First-principles data

According to ωB97X-D3(BJ), the transition state for formation of Ni(CH2CHCH2)(SiH3) and CH3CHCH2 from Ni(CH2CHCH2)2 and SiH4 by homogeneous vapor-phase silylation (singlet path) has a r(Ni–C) for the bond being broken of 2.00 Å, a Mayer bond index of the breaking Ni···C bond of 1.52, a r(H–Si) for the bond being broken of 2.30 Å, a Mayer bond index of the breaking H···Si bond of 0.15, a length of the developing nickel–silicon bond of 2.21 Å and a Mayer's bond order for the nascent nickel-silicon bond of 0.71. According to ωB97X-D3(BJ), an intermediate of the gas-phase ligand exchange Ni(CH2CHCH2)Cp + AlH(CH3)2 → NiHCp + Al(CH2CHCH2)(CH3)2 (singlet, with both the old and the new bonds) has a r_Ni–C (bond cleaved in the reaction) of 2.03 Å, a nickel-carbon bond order from Mayer analysis for the bond that the reaction breaks of 1.15, a r_Al–H (bond cleaved in the reaction) of 1.83 Å, an aluminum-hydrogen bond order from Mayer analysis for the bond that the reaction breaks of 0.34, a d(Ni–H) for the bond formed by the reaction of 1.50 Å and a Mayer bond order for the nickel–hydrogen bond established in the course of the reaction of 0.65. At the ωB97X-D3(BJ) level, the reactant complex of the gas-phase ligand exchange Ni(CH2CHCH2)Cp + Al(CH3)3 → Ni(CH3)Cp + Al(CH2CHCH2)(CH3)2 (singlet) shows a r_Ni–C (bond cleaved in the reaction) of 1.96 Å, a nickel-carbon bond order from Mayer analysis for the bond that the reaction breaks of 2.01, a r_Al–C (bond cleaved in the reaction) of 1.97 Å, an aluminum-carbon bond order from Mayer analysis for the bond that the reaction breaks of 1.06, a d(Ni–C) for the bond formed by the reaction of 3.63 Å and a Mayer bond order for the nickel–carbon bond established in the course of the reaction of 0.00. At the ωB97X-D3(BJ) level, the product complex of the gas-phase ligand exchange Ni(CH2CHCH2)Cp + Si2H6 → NiHCp + CH2CHCH2SiH2SiH3 (singlet) shows a r_Ni–C (bond cleaved in the reaction) of 3.36 Å, a nickel-carbon bond order from Mayer analysis for the bond that the reaction breaks of 0.00, a r_Si–H (bond cleaved in the reaction) of 1.85 Å, a silicon-hydrogen bond order from Mayer analysis for the bond that the reaction breaks of 0.33, a d(Ni–H) for the bond formed by the reaction of 1.45 Å and a Mayer bond order for the nickel–hydrogen bond established in the course of the reaction of 0.59.